Calculations on Hf$_2$InC MAX phase [P6$_3$/mmc, hexagonal] with DFT (LDA) yield an electronic DOS in a window of about ±0.2 eV centered on the Fermi energy of 0.250 states/eV per atom.
With DFT-HSE06, we obtain for La3AsS3 [P21/m] (+1.6% uniaxial strain along [001]) a calculated minimum vertical band gap of 0.845 eV, a strain energy E$_s$ of 1.712 meV/atom and a longitudinal stress in uniaxial tension (+) or compression (−) of 1.174 GPa.